Calculated properties

| Formula | System | Method | Remark | E_vac(modified) − E_vac(unmodified), each relative to the potential deep in the slab [eV] |
|---|---|---|---|---|
| Si(111), each top Si atom capped by one F, after adsorption of 1.7 F nm⁻² | 1.15 nm² cell | r2SCAN+rVV10 | a rebuilt layer, which a real surface needn't reach; this method missed its lab check on level shifts | -0.02 |
| initially bare tetragonal SrTiO3(001), TiO2-ended, after adsorbing 5.0 HF per nm² | 1.21 nm² cell | rev-vdW-DF2//r2SCAN+rVV10 | a rebuilt layer, which a real surface needn't reach | 0.31 |